DFT results

With PBEsol, we obtain for the band of the rock of CH3 bonded to Hf (the higher in wavenumber of 2 such; one mode per cell) at the reacting site after the step O-H* + Hf(MeCp)2Me(OMe) → O-Hf(MeCp)2Me* + MeOH on (101)-oriented alpha-cristobalite SiO2 with 4.9 Q3 Si-OH surface sites per nm² (1.6 nm² supercell) (remark: not checked against measurements; the product may have lower forms) an integrated IR absorption intensity per cell, polarised along the surface normal of 1.8 km/mol.
Calculations on the band of the rock of CH3 bonded to In (the lower in wavenumber of 2 such; 2 modes per cell) at the reacting site after the step O-H* + InMe3 → O-InMe2* + CH4 on HfO2(-111) (monoclinic, hydroxylated, terminal OH 2.3/nm², bridging OH 2.3/nm²) (1.3 nm² supercell) with PBEsol (remark: not checked against measurements; another conformer than in r2SCAN+rVV10; noisy force constants; the product may have lower forms) yield an integrated IR absorption intensity per cell, polarised along the surface normal of 2.4 km/mol.
With rev-vdW-DF2, we obtain for the band of the O-H stretch of OH bonded to Ga (the higher in wavenumber of 2 such; one mode per cell) at the reacting site after the step O-GaMe2* + H2O → O-GaMe(OH)* + CH4 (earlier: GaMe3 binds at O-H and loses Me as CH4) on amorphous InGaZnO4 with 6.9 OH per nm² (1.2 nm² cell) (remark: not checked against measurements; one small patch, and a learned potential made the glass; the product may have lower forms) an integrated IR absorption intensity per cell, polarised along the surface normal of 1.2 km/mol.
Calculations on the band of the umbrella of CH3 bonded to Al (the higher in wavenumber of 2 such; 4 modes per cell) at the reacting site after the step O-SiMe3* + Al2Me6 → O-Al2Me5* + SiMe4 (earlier: SiMe3(NMe2) binds at O-H and loses NMe2 as HNMe2) on hydroxylated α-Al2O3(0001), with 15.3 bridging OH per nm² (1.4 nm² cell) with r2SCAN+rVV10 (remark: not checked against measurements; the product may have lower forms) yield an integrated IR absorption intensity per cell, polarised along the surface normal of 50 km/mol.